Computed values

[DFT-PBEsol] CuRh2Se4 (Fd-3m), As substituting for Se, 3.12% As: density of states within about 0.4 eV of the Fermi level = 0.380 states/eV per atom
[revTPSS] NbWMo2S8 (Pmm2), neutral interstitial W, 24-atom cell: density of states within about 0.4 eV of the Fermi level = 0.208 states/eV per atom
[DFT-PBEsol] Co3IrGa12 (Amm2): density of states within about 0.4 eV of the Fermi level = 0.339 states/eV per atom, energy of mixing from IrGa3 and CoGa3 in the P42/mnm structure = -2.438 meV/atom
[DFT (LDA)] TiMoTe4 (P-6m2), Sb atom occupying a Te lattice site (next to 3 Mo), 1 in 16: density of states within about 0.4 eV of the Fermi level = 0.577 states/eV per atom
[DFT-r2SCAN] Si4C3Ge (Amm2), B atom occupying a C lattice site (site 1 of 2), 16.7% B: density of states within about 0.4 eV of the Fermi level = 0.087 states/eV per atom
[DFT-r2SCAN] NbWSe3Te (P3m1) (remark: doubtful): density of states within about 0.4 eV of the Fermi level = 0.425 states/eV per atom
[DFT-PBEsol] Sc2YN3 (P-3m1): density of states within about 0.4 eV of the Fermi level = 0.041 states/eV per atom
[DFT (LDA)] Ti2CTe2 (I4/mmm), Sb atom occupying a Te lattice site, 1 in 10: density of states within about 0.4 eV of the Fermi level = 0.741 states/eV per atom